First-principles data

At the r2SCAN+D3(BJ) level, HfSnSe2Te2 (P-3m1) (-3.6% uniaxial strain along [0001]) shows a calculated band gap Eg of 0.00 eV.
According to PET-OMat-S (machine-learned potential), MoPt2 intermetallic (#71) has a lowest optical phonon frequency at Γ (imaginary shown as negative) of 99.97 1/cm.
At the optB88-vdW level, Ga5P4Sb (#8) (remark: doubtful: it includes the strain energy of another functional's geometry) shows a formation energy of -0.34 eV per atom.
At the r2SCAN-L level, YPd2AgGa2 intermetallic (#164) shows a formation energy of -0.62 eV per atom.
According to TM, V6AlGe (vanadium aluminum germanide) (#38) (remark: doubtful: the cell isn't fully relaxed) has a cell volume per atom of 13.5 Å³ per atom.
At the r2SCAN meta-GGA level, Na2TiF6 (sodium titanium fluoride) (#162) shows a calculated band gap Eg of 5.50 eV.
According to HSE06 hybrid DFT, FrScS2 (P63/mmc) has a lowest optical phonon frequency at Γ (imaginary shown as negative) of 36.09 1/cm.
According to vdW-DF-cx, Cu5NiSn2 intermetallic (#139) has an average DOS within approximately ±0.4 eV of the Fermi level of 0.383 states/eV per atom.